crystal, symmetry, case, theory, remark, result
orthorhombic Mo₃Nb, Cmcm, with the lattice vectors of Ta₃Nb, r2SCAN, -, DOS within ~0.2 eV of EF 0.485 states/eV per atom
trigonal ZrPd₂P₂, P3̄m1, -, LDA, -, DOS within ~0.2 eV of EF 0.606 states/eV per atom
tetragonal MgWRh₂, P4/mmm, ε_biax = +3% in the (100) plane, HSE06, -, DOS within ~0.2 eV of EF 0.492 states/eV per atom; direction-averaged in-plane stress σip (positive for tension) 10.32 GPa
tetragonal Ti₃C₂N, I4/mmm, with the lattice vectors of Zr₃C₂N, HSE06, -, DOS within ~0.2 eV of EF 0.258 states/eV per atom
TiMoZnAl, Pmmm, on the lattice of TiMoAuAl, LDA, -, DOS within ~0.2 eV of EF 0.563 states/eV per atom; Fermi-surface average of vF 4.050 10⁵ m/s
rhombohedral Pb₅C₂Ge₃, R3m, at p = 4 GPa, optB86b-vdW, -, DOS within ~0.2 eV of EF 0.245 states/eV per atom
MnP-type NiSi, Pnma, -1% biaxial strain in the (100) plane, rSCAN, -, DOS within ~0.2 eV of EF 0.231 states/eV per atom
SrZn5, P6/mmm, -, r2SCAN, doubtful, DOS within ~0.2 eV of EF 0.326 states/eV per atom
Hf2GaC, R3m, -, WC, -, DOS within ~0.2 eV of EF 0.275 states/eV per atom; Fermi-surface average of vF 5.865 10⁵ m/s
AsTe3, P4/mmm, -, PBEsol, -, DOS within ~0.2 eV of EF 0.517 states/eV per atom; Fermi-surface average of vF 12.84 10⁵ m/s
tetragonal AlZr₂Au₃, P4/mmm, -, vdW-DF-cx, doubtful, DOS within ~0.2 eV of EF 0.736 states/eV per atom
tetragonal LaRu₂GeAs, I4mm, -, HISS, -, DOS within ~0.2 eV of EF 0.310 states/eV per atom
TaVMoRu, F-43m, -, LDA, -, DOS within ~0.2 eV of EF 0.542 states/eV per atom
SrCo2Sn2, I4/mmm, -, r2SCAN, -, DOS within ~0.2 eV of EF 0.568 states/eV per atom
tetragonal Sb₃S₂, I4/mmm, -, sX-LDA, -, DOS within ~0.2 eV of EF 0.319 states/eV per atom
rhombohedral Ga₂NAs, R3m, -, WC, -, DOS within ~0.2 eV of EF 0.128 states/eV per atom